monoclinic K₄Tl₃Br₈ (space group C2/m, #12) by r²SCAN+rVV10 => ΔEf -1.39 eV atom⁻¹
Rb2CuGeCl5 (space group Cmc21) by r²SCAN+rVV10 => ΔEf -1.48 eV atom⁻¹
monoclinic Tl₂GaPaCl₈ (space group P2/m, #10) by r²SCAN+rVV10 => ΔEf -1.57 eV atom⁻¹
Y3Fe2B2N3 (space group I4/mmm) by DFT-r2SCAN => ΔEf -1.26 eV atom⁻¹
hexagonal Lu₃Mn₃Ga₂Si (space group P6̄2m, #189) by DFT-r2SCAN => ΔEf -0.54 eV atom⁻¹
Mn3IrTe8 (space group R-3m) by r²SCAN+rVV10 => ΔEf -0.35 eV atom⁻¹
triclinic Rb₂Rh(NO₃)₅·H₂O (space group P1̄, #2) by DFT-r2SCAN => ΔEf -0.74 eV atom⁻¹
cubic GdPt₃ (space group Pm3̄m, #221) by DFT-r2SCAN => ΔEf -1.00 eV atom⁻¹
hexagonal BaNb₃S₆ (space group P6₃/mcm, #193) by DFT-r2SCAN => ΔEf -1.61 eV atom⁻¹
monoclinic KUSe₂Cl (space group P2₁/m, #11) by r²SCAN+rVV10 => ΔEf -1.78 eV atom⁻¹
orthorhombic CuSe₂O₅ (space group Pbcn, #60) by r²SCAN+U => ΔEf -0.84 eV atom⁻¹
monoclinic NaFeMo₂O₈ (space group C2/c, #15) by r²SCAN+U => ΔEf -1.95 eV atom⁻¹
Sc3O3(AsO4) (space group R3m) by DFT-r2SCAN => ΔEf -3.04 eV atom⁻¹
tetragonal SrScBi (space group I4/mmm, #139) by r²SCAN+rVV10 => ΔEf -0.83 eV atom⁻¹
monoclinic KLiInAs₂ (space group C2/m, #12) by r²SCAN+rVV10 => ΔEf -0.58 eV atom⁻¹
rhombohedral Eu₂NH (space group R3̄m, #166) by DFT-r2SCAN => ΔEf -0.94 eV atom⁻¹
rhombohedral Ti₂Mo₅ (space group R3̄m, #166) by DFT-r2SCAN => ΔEf -0.13 eV atom⁻¹
triclinic TlHgV₂Br₈ (space group P1, #1) by r²SCAN+U+rVV10 => ΔEf -0.77 eV atom⁻¹
tetragonal Sn₂Sb (space group I4/mmm, #139) by r²SCAN+rVV10 => ΔEf 0.18 eV atom⁻¹
monoclinic Mg₃PoSe₂ (space group Cc, #9) by r²SCAN+rVV10 => ΔEf -1.19 eV atom⁻¹
trigonal CsYCdCl₆ (space group P312, #149) by r²SCAN+rVV10 => ΔEf -2.21 eV atom⁻¹
trigonal PbMn₂O₆ (space group P3̄1m, #162) by r²SCAN+U => ΔEf -1.61 eV atom⁻¹
Ba3BiSc2O9 (space group P-3m1) by DFT-r2SCAN => ΔEf -2.80 eV atom⁻¹
orthorhombic Ca₃Cu₇Ge₄ (space group Imm2, #44) by DFT-r2SCAN => ΔEf -0.31 eV atom⁻¹
triclinic C₁₇H₁₈N₂O₃ (space group P1̄, #2) by r²SCAN+rVV10 => ΔEf -0.14 eV atom⁻¹
Rb3Tl3CaBr8 (space group R-3m) by r²SCAN+rVV10 => ΔEf -1.61 eV atom⁻¹
triclinic C₁₀H₇F₃O₃ (space group P1̄, #2) by r²SCAN+rVV10 => ΔEf -0.57 eV atom⁻¹
tetragonal HfAu₄Zn₅ (space group P4/mmm, #123) by DFT-r2SCAN => ΔEf -0.23 eV atom⁻¹
La2Cu6P3 (space group P-62m) by DFT-r2SCAN => ΔEf -0.66 eV atom⁻¹
orthorhombic Ba₂InSbTe₅ (space group Pnma, #62) by r²SCAN+rVV10 => ΔEf -1.13 eV atom⁻¹
tetragonal MgPt₂Au (space group P4/mmm, #123) by DFT-r2SCAN => ΔEf -0.55 eV atom⁻¹
cubic NbCoNiAl (space group F4̄3m, #216) by DFT-r2SCAN => ΔEf -0.41 eV atom⁻¹